{"formula": "trigonal tellurium", "case": "+1% biaxial strain in the (0001) plane", "xc": "PBE+D3(BJ)", "strain energy per atom [meV/atom]": 0.854, "⟨σ_∥⟩ (tension positive) [GPa]": 0.423}
{"formula": "cubic barium tin oxide", "case": "-1.5% uniaxial strain along [110]", "xc": "PET-OMat-S (machine-learned potential)", "strain energy per atom [meV/atom]": 2.315, "uniaxial stress (tension positive) [GPa]": -3.363}
{"formula": "Bi₂Na₃", "sg": "C2/c, #15", "case": "+1.2% uniaxial strain along [100]", "xc": "DFT-PBEsol", "strain energy per atom [meV/atom]": 0.279, "uniaxial stress (tension positive) [GPa]": 0.305}
{"formula": "w-BN", "sg": "P63mc", "case": "+1.5% biaxial strain in the (10-10) plane, other dimensions held", "xc": "GFN1-xTB (tight binding)", "strain energy per atom [meV/atom]": 8.376, "⟨σ_∥⟩ (tension positive) [GPa]": 14.68}
{"formula": "AlIn₅N₆", "sg": "Cm, #8", "case": "+2.25% uniaxial strain along [100], other dimensions held", "xc": "GFN1-xTB (tight binding)", "strain energy per atom [meV/atom]": 3.231, "uniaxial stress (tension positive) [GPa]": 2.748}
{"formula": "AlN", "sg": "Fm-3m", "case": "+1.6% biaxial strain in the (111) plane, other dimensions held", "xc": "PET-MAD-S 1.6 (machine-learned potential)", "strain energy per atom [meV/atom]": 8.040, "⟨σ_∥⟩ (tension positive) [GPa]": 9.652}
{"formula": "LiO₄Ti₂ spinel", "case": "-1.5% biaxial strain in the (001) plane", "xc": "MACE-MPA-0 (machine-learned potential)", "strain energy per atom [meV/atom]": 2.921, "⟨σ_∥⟩ (tension positive) [GPa]": -2.943}
{"formula": "GaAl3N4", "sg": "R-3m", "case": "+0.75% biaxial strain in the (11-20) plane", "xc": "MACE-MPA-0 (machine-learned potential)", "strain energy per atom [meV/atom]": 1.682, "⟨σ_∥⟩ (tension positive) [GPa]": 4.080}